First-principles data

SbAs2P (Pm)
functional: r2SCAN+rVV10
average phonon frequency: 165 cm-1
Debye characteristic temperature from the first moment of the phonon spectrum: 317 K
width of the largest phonon bandgap: 43 cm-1
zero-point energy: 30.7 meV per atom
constant-volume specific heat capacity at 298 K: 0.308 J g⁻¹ K⁻¹

BaY2O2 (I4/mmm)
functional: r2SCAN+rVV10
remark: has imaginary modes; without LO-TO splitting
highest phonon wavenumber at q = 0 (without LO–TO splitting): 504 cm-1